[r²SCAN] interstitial O at the asymmetric 77° grain boundary (9 -5 -4 -3)/(-3 8 -5 -7) in hcp Ru, site ranked 60 of 116 from the most stable by a learned potential, 1.09 solute atoms per nm²: minimum O-Ru internuclear distance = 1.96 Å, net atomic charge of the O solute from Bader analysis = -0.98 e, V_Vor of solute O = 10.5 Å³